Computed values

crystal  system  theory  remark  result
Cl-terminated Si(100)-(2×1) (one Cl per dimer atom)  etch step (*Si)2(*SiCl)Si• + CH3F(g) → (*Si)2(*SiCl)SiF + CH3(g) (the dangling bond taking F from CH3F), 1.18 nm² slab model  r2SCAN+rVV10  -  length of the new Si-F bond in the product 1.60 Å
amorphous SiO$_2$ slab with an areal density of 4.1 OH per nm²  etch step (*O)3SiF + HF(g) + HF(g) → (*O)2SiF2 + *OH + HF(g) (HF breaking the Si-O back bond, with a second HF as the proton's relay), site with one Si atom initially bonded to one F (1.59 Å) and three O (1.60, 1.62, 1.63 Å), 1.45 nm² surface cell  r2SCAN+rVV10  one patch of a glass that a learned potential made; one site of one small amorphous model; the reference surface relaxed to a lower form; the surface is metastable, as it has a lower form  length of the new Si-F bond in the product 1.58 Å; length of the new O-H bond in the product 0.96 Å